Calculated properties

According to PET-OMAD-S (machine-learned potential), NbScCS (space group R3m, No. 160) (uniaxial strain ε = -1.6% along [0001]) has a volume per atom of 13.8 Å³ per atom. According to PW91, MoTaN2 (space group P-6m2, No. 187) has a density of states within about 0.2 eV of the Fermi energy of 0.465 states/eV per atom and a mean Fermi speed of 4.682 10⁵ m/s. According to PET-OMat-S (machine-learned potential), AlFeSc2O6 (space group R3, No. 146) has a volume per atom of 10.7 Å³ per atom. According to PBE, Ru4GeSi (space group P-6m2, No. 187) has a formation enthalpy of -0.02 eV per atom. According to PBEsol, Cu3Au-type PtNi3 has an incompressibility of 236 GPa. According to PBEsol, NbYPb2O6 (space group Fm-3m, No. 225) has a computed smallest direct gap of 2.220 eV. At the PBEsol level, Cr2WVN2 (space group P4mm, No. 99) (fixed NbWCr2N2 cell) (remark: doubtful) shows a density of states within about 0.2 eV of the Fermi energy of 0.518 states/eV per atom. According to PBEsol, Ni3Cu3FeMn (space group P-4m2, No. 115) (fixed MnFePd3Ni3 cell) has a magnetic moment of 1.10 μB/atom. According to TPSS, gadolinium oxybromide (space group P4/nmm, No. 129) has a largest on-site spin moment of 6.696 Bohr magnetons. At the PET-OMAD-S (machine-learned potential) level, WHfO5 (space group Pm, No. 6) (+2% biaxial strain parallel to (001)) shows a volume per atom of 14.1 Å³ per atom. At the PBE+D3(BJ) level, AlB3P4 (space group Imm2, No. 44) (remark: doubtful: the gap is so narrow that the bands may be crossed or inverted) shows a computed smallest direct gap of 0.679 eV. According to PBE, beta-MgPd3 (space group Pm-3m) has a volume per atom of 15.6 Å³ per atom.